Within r²SCAN+U, the barium titanium oxide BaTi2O4 [Amm2, No. 38] is found to have a formation energy of -3.1 eV per atom.

Measurements on CrAl3 (phase not stated) find a formation enthalpy of -12 kcal/mol (298 K). CrAl3 intermetallic [I4/mmm, No. 139] was studied in DFT-r2SCAN, where its formation energy equals -0.2 eV per atom.

Within DFT-r2SCAN, Cu2Ga5O2N [Cc, No. 9] is found to have a formation energy of -0.8 eV per atom.

the cobalt gallium boride CoGaB [Pmma, No. 51] was studied in DFT-r2SCAN, where its formation energy equals -0.1 eV per atom.